First-principles data

[r2SCAN meta-GGA] LaPtGa2 (Cmcm): mean atomic volume = 20.6 Å^3/atom